| Compound | System | Theory | Remark | d_min(Ti–O) [Å] | Maximum Ti–O bond length [Å] | Ti–N bond length to the adsorbate [Å] |
|---|---|---|---|---|---|---|
| bare (110) surface of rutile TiO2 | surface Ti atom (bonded to 5 O, and to N of the adsorbate; 0.7 Å below the adsorbate-free surface's top heavy atom) beside the adsorbed product of the step SiH3(NiPr2) → SiH3* + NiPr2*, adsorption density 0.87 nm⁻² | r²SCAN+rVV10 | the product may have lower forms | 1.96 | 2.53 | 1.88 |